{"formula": "Al3NiY", "sg": "Pnma, No. 62", "case": "(001) face, 5.3 Å film", "xc": "DFT (r2SCAN)", "electron work function [eV]": 3.09}
{"formula": "In2Ga2P3As", "sg": "Cm", "case": "(010) surface, 4.0 Å film", "xc": "HISS", "ionization energy [eV]": 6.30}
{"formula": "ScTiCu4InGa", "sg": "P4/mmm", "xc": "PET-OMat-S (machine-learned potential)", "mixing energy relative to ScTiCu4In2 and ScTiCu4Ga2 in the P4/mmm structure [meV/atom]": 19.58}
{"formula": "half-Heusler BiPdYb", "case": "(110) face, 4.7 Å film", "xc": "DFT-PBEsol", "density of states within about 0.2 eV of the Fermi energy [states/eV per atom]": 5.037}
{"formula": "AlGa2Mn3", "sg": "Cmmm, No. 65", "xc": "PET-OMat-S (machine-learned potential)", "remark": "without LO-TO splitting", "maximum zone-center phonon frequency (no LO-TO splitting) [cm-1]": 317}
{"formula": "Cu2Se3SiTeZn", "sg": "Cm, No. 8", "case": "neutral Cu-on-Te antisite defect, 32-atom cell, from the pure elements", "xc": "DFT (r2SCAN)", "E_form [eV]": 2.76}
{"formula": "AsI6Li2Tl", "case": "(11-20) film, about 11 Å thick (on the ordered crystal's own axes)", "xc": "DFT-PBEsol", "electron affinity χ [eV]": 4.41}
{"formula": "Co2NiRb2S4", "sg": "Fmmm, No. 69", "case": "(110) face, 9.8 Å film", "xc": "vdW-DF2", "remark": "doubtful: it includes the strain energy of another functional's geometry", "γ_surf [J m⁻²]": 0.70}
{"formula": "Ga5Al3P5As3", "sg": "Pm", "case": "Se substituting for P (site 5 of 5), 1 in 10", "xc": "r2SCAN+D4", "ΔE_sub [eV]": 0.52}
{"formula": "Mo5Ti2", "sg": "R-3m, No. 166", "case": "(0001) face, 12.7 Å film", "xc": "rMS-RPBEl", "electron work function [eV]": 3.79}
{"formula": "AlPd2Pt", "sg": "I4/mcm, No. 140", "xc": "PET-OMAD-S (machine-learned potential)", "volume [A^3/atom]": 14.3}
{"formula": "MgNi4O8", "sg": "R-3m, No. 166", "xc": "vdW-DF2", "remark": "not the ground state", "largest local spin magnetic moment μ_spin [Bohr magnetons]": 1.560}
{"formula": "STeW", "sg": "R3m, No. 160", "case": "sheet, 1 layer", "xc": "r2SCAN+D3(BJ)", "remark": "doubtful", "electron affinity χ [eV]": 4.54}
{"formula": "HfScZr2", "sg": "P4/mmm, No. 123", "case": "Hf-site Ta, 1 in 8", "xc": "DFT (r2SCAN)", "a [Å]": 4.529, "unit-cell parameter c [Å]": 4.487, "average distance from the impurity site to the 12 nearest atoms [Å]": 3.150, "volume change per atom [%]": -0.739}
{"formula": "Al2Ga2MgO8Zn", "sg": "Imm2, No. 44", "xc": "DFT-PBEsol", "volume [A^3/atom]": 10.0}
{"formula": "PdPb2", "sg": "I4/mcm", "case": "(100) surface, 17.2 Å film", "xc": "rev-vdW-DF2", "electron work function [eV]": 3.94}